Cr₄WC₄N (space group R-3m) by r²SCAN → formation energy -0.06 eV/atom
CaTiF6 (space group R-3) by GGA-PBEsol → formation energy -3.63 eV/atom
HfIrCuIn (space group F-43m) by r²SCAN → formation energy -0.51 eV/atom
ZrTe₃ (space group P4/nmm) by MACE-MPA-0 (machine-learned potential) → formation energy -0.43 eV/atom
Ge4SSeTe2 (space group C2/m) by r²SCAN → formation energy -0.05 eV/atom
Ba₂Y₂Ge₂O (space group I4/mmm) by rMS-RPBEl → formation energy -1.37 eV/atom
SrAuCdGe2 (space group I-4m2) by TM (remark: doubtful: it includes the strain energy of another functional's geometry) → formation energy -0.43 eV/atom
Cs₃PSeS₂ (space group Cm), Cm order with 33% unlike pairs by r²SCAN → formation energy -1.10 eV/atom
FePt₃Ni₂ (space group P-1), P-1 order by HSE (remark: doubtful: it includes the strain energy of another functional's geometry) → formation energy -0.37 eV/atom
CdPb₂SnTe₃S (space group Pm) by HSE (remark: doubtful: it includes the strain energy of another functional's geometry) → formation energy -0.40 eV/atom
Ba₂Au₆In (space group Fm-3m) by GGA-PBEsol → formation energy -0.50 eV/atom
Cu₄MnTe₄ (space group I-42m) by SCAN (remark: doubtful: it includes the strain energy of another functional's geometry) → formation energy -0.16 eV/atom
KLaCl₄ (space group P4/mmm) by LAK → formation energy -2.71 eV/atom
1T-Sc₂CCl₂ by r2SCAN+D3(BJ) → formation energy -1.88 eV/atom
Ba₂Ag₂SnSe₄S (space group Cm) by GGA-PBEsol → formation energy -0.98 eV/atom
Pt₄NiCd (space group P4/mmm) by HSE (remark: doubtful: it includes the strain energy of another functional's geometry) → formation energy -0.28 eV/atom
Nb₃Zn₂ (space group I4/mmm) by AM05 (remark: doubtful: it includes the strain energy of another functional's geometry) → formation energy 0.06 eV/atom
YPdAu₄ (space group F-43m) by rSCAN (remark: doubtful: it includes the strain energy of another functional's geometry) → formation energy -0.48 eV/atom
Sc₆PAs₅ (space group C2/m) by GGA-PBEsol → formation energy -1.43 eV/atom
La₂YNi₉ (space group R-3m) by OFR2 (remark: doubtful: it includes the strain energy of another functional's geometry) → formation energy -0.34 eV/atom
Hf5Fe4Al (space group P4/mmm) by GGA-PBEsol → formation energy -0.35 eV/atom
Mg₅ZnSe₅Te (space group P3) by r²SCAN → formation energy -1.28 eV/atom
Pt₇Ag (space group Fm-3m) by r²SCAN → formation energy -0.02 eV/atom
Ni₄CoAl₅ (space group P4/mmm) by GGA-PBEsol → formation energy -0.67 eV/atom